Relaxed structures from a DFT study of these cases:
- solid MnSn(CO)5Cl3; molecular crystal
- gaseous MnSn(CO)5Cl3

They can include metastable forms, forms that only their symmetry keeps from distorting, and reference structures, such as a clean host or a free molecule. Many lattices were held, and may come from another functional.

The crystal (MnSn(CO)5Cl3), relaxed in rev-vdW-DF2 with the lattice free:
{"group": "P2_1/c", "cell": {"a": 13.956, "b": 13.11, "c": 12.975, "beta": 97.46}, "sites": [["C", "4e", 0.0086, 0.6596, 0.8332], ["C", "4e", 0.0456, 0.2258, 0.4917], ["C", "4e", 0.1147, 0.0505, 0.574], ["C", "4e", 0.1694, 0.155, 0.7508], ["C", "4e", 0.2257, 0.2196, 0.5758], ["C", "4e", 0.2723, 0.7184, 0.5185], ["C", "4e", 0.335, 0.6532, 0.7029], ["C", "4e", 0.3872, 0.5531, 0.537], ["C", "4e", 0.449, 0.7309, 0.4735], ["C", "4e", 0.4871, 0.1625, 0.8377], ["Cl", "4e", 0.0584, 0.5744, 0.2924], ["Cl", "4e", 0.1426, 0.0027, 0.0635], ["Cl", "4e", 0.193, 0.0885, 0.3363], ["Cl", "4e", 0.3012, 0.5887, 0.2764], ["Cl", "4e", 0.3688, 0.0003, 0.5275], ["Cl", "4e", 0.4405, 0.0782, 0.2631], ["Mn", "4e", 0.1086, 0.1821, 0.6179], ["Mn", "4e", 0.3931, 0.6837, 0.5857], ["O", "4e", 0.0069, 0.2461, 0.9127], ["O", "4e", 0.0807, 0.6453, 0.8016], ["O", "4e", 0.1154, 0.5329, 0.0455], ["O", "4e", 0.1965, 0.7406, 0.4786], ["O", "4e", 0.205, 0.1405, 0.8347], ["O", "4e", 0.2978, 0.2455, 0.5498], ["O", "4e", 0.2986, 0.6371, 0.7759], ["O", "4e", 0.3864, 0.0293, 0.0055], ["O", "4e", 0.4131, 0.1498, 0.7887], ["O", "4e", 0.4822, 0.7388, 0.9025], ["Sn", "4e", 0.097, 0.1299, 0.1777], ["Sn", "4e", 0.4063, 0.6295, 0.1522]]}

A free molecule (5 C, 3 Cl, 1 Mn, 5 O and 1 Sn atoms), relaxed in rev-vdW-DF2:
15
pbc="F F F"
O 2.238 1.843 0.821
O -1.737 1.892 2.544
O 0.643 -1.732 2.434
O -2.713 -1.409 -0.087
O -1.159 2.174 -1.739
Cl 2.197 0.426 -2.82
Cl 2.548 -2.554 -0.621
Cl -0.403 -2.234 -2.874
C 1.259 1.253 0.672
C -1.186 1.276 1.736
C 0.283 -0.951 1.667
C -1.786 -0.752 0.11
C -0.828 1.455 -0.9
Sn 0.963 -1 -1.406
Mn -0.319 0.314 0.462
